DFT results

PBEsol run on Ga4Al2As3P3 [P3m1] finished: minimum optical phonon frequency ω_min at the Γ point (imaginary modes negative) = 41.57 1/cm
PBEsol run on monoclinic ordered Ba0.5Sr0.5GeSe2 [P2/m, #10] finished: V/N = 27.1 Å³/atom
optPBE-vdW run on triclinic SnAg2SrS3Se [P1, #1], -1.5% strain applied along the [010] axis finished: V/N = 25.5 Å³/atom
r2SCAN run on cubic MoKCs2F6 [Fm-3m, #225] finished: arithmetic mean of the Voigt and Reuss shear moduli = 18.66 GPa, Hill Young's modulus E_H = 48.38 GPa, C11 = 84.10 GPa, C12 = 17.45 GPa, C44 = 12.39 GPa, largest local magnetic moment (spin contribution) = 2.567 μ_B
PET-OMat-S (machine-learned potential) run on RuCuCo2Al4 [I4/mmm] finished: heat of formation = -0.54 eV per atom
r2SCAN run on MgCdY6Al4 [P4/mmm] finished: bulk modulus K = 60 GPa
HSE06 run on PdPt5Ge3 [Amm2] finished: density of states N(E) averaged over approximately E_F ± 0.2 eV = 0.162 states/eV per atom
LDA run on hexagonal ZrMgSe2 [P6_3/mmc, #194] finished: V/N = 19.2 Å³/atom
PET-OMat-S (machine-learned potential) run on Y3As4 [I-43d] finished: minimum optical phonon frequency ω_min at the Γ point (imaginary modes negative) = 23.54 1/cm
TASK run on tetragonal CoIr4Zr5 [P4/mmm, #123] finished: total magnetic moment per atom = 0.10 Bohr magnetons per atom
HSE06 run on BaGdFe4O7 [I-4] finished: largest local magnetic moment (spin contribution) = 6.866 μ_B
HSE06 run on trigonal Zn4Pb3CdSe8 [P3m1, #156] finished: calculated electronic band gap = 0.77 eV
r2SCAN+SOC run on tetragonal PtRh2Sc3 [P4/mmm, #123] (remark: doubtful: the k-mesh, or the interpolation on it, may be too coarse) finished: density of states N(E) averaged over approximately E_F ± 0.2 eV = 0.426 states/eV per atom
MACE-MPA-0 (machine-learned potential) run on orthorhombic AlPt6Hf [Amm2, #38] finished: bulk modulus K = 241 GPa
r2SCAN run on hexagonal PdYbAs [P-62m, #189], 4 GPa (remark: doubtful: the pseudopotential, basis or grid may have caused an error) finished: relative volume variation = -3.689 %
PET-OMat-S (machine-learned potential) run on cubic YCaNa3Te4 [P-43m, #215] (remark: without LO-TO splitting) finished: highest Γ-point phonon frequency = 217 1/cm